Simulation summary

PBE predicts that ordered HgSe$_{0.4}$Te$_{0.6}$ (space group I$\bar{4}$m2) has an enthalpy of formation of -0.16 eV/atom.
r²SCAN predicts that SnSi$_5$C$_6$ (space group C2) (10 GPa) has a hole eff. mass (directional harmonic avg.) of 0.535 m₀.
PBE gives EuSnN2 (space group P3m1) (-2% biaxial strain in the (10-10) plane) a net magnetic moment μ of 1.65 μB per atom.
PBE predicts that PdN2 (space group I41/amd) has a mean atomic volume of 12.7 Å3/atom.
GW (G₀W₀@PBEsol) predicts that Al$_3$BN$_4$ (space group P$\bar{4}$3m) has a calculated band gap of 4.67 eV.
PBEsol predicts that calcium strontium hafnium oxide (CaSrHf$_2$O$_6$) (space group Amm2) has a calculated band gap of 3.88 eV.
MACE-MPA-0 (machine-learned potential) predicts that B$_6$N$_5$P (space group Cm) (+2.4% (001) biaxial strain) has an elastic strain energy of 13.53 meV atom⁻¹ and an average of the two in-plane principal stresses (tension taken as positive) of 12.63 GPa.
PET-MAD-S 1.6 (machine-learned potential) predicts that yttrium platinum indium antimonide (YPt$_2$InSb) (space group P4/nmm) has a lowest zone-centre optic mode frequency (negative when imaginary) of -42.23 cm-1.
GFN1-xTB (tight binding) predicts that GeSi$_2$N$_4$ (space group R3m) (16 GPa) (remark: doubtful) has a hole eff. mass (directional harmonic avg.) of 3.064 m₀.
PBE gives scandium indium gallium oxide (ScInGa$_2$O$_6$) (space group R3) (+2.4% (0001) biaxial strain) (remark: without LO-TO splitting) a highest-frequency Γ mode without LO–TO splitting of 588 cm-1.
rVV10 predicts that a sheet of GeSb2Se2Te2 has an effective mass of electrons of 0.10 m₀.
PBEsol+D3 gives AgCu2In (space group P4/mmm) a calculated band gap of 0.00 eV.
LDA gives trigonal selenium (remark: doubtful: the gap is so narrow that the bands may be inverted) a hole eff. mass (directional harmonic avg.) of 0.121 m₀. In experiments on it, the hole mass is 1.4 m_e (trigonal, density-of-states).
MACE-MPA-0 (machine-learned potential) gives In$_3$GaN$_2$As$_2$ (space group P$\bar{4}$m2) a mean atomic volume of 20.5 Å3/atom.
PBEsol predicts that rutile HfO2 (space group P42/mnm) (+1.6% biaxial strain in the (001) plane, other dimensions held) has an effective mass of electrons of 0.72 m₀.
LAK predicts that Sc3V3Bi2 (space group Amm2) (at 2 GPa) (remark: doubtful) has a mean density of states in a window of roughly ±0.2 eV centred on E$_F$ of 1.017 states/eV per atom.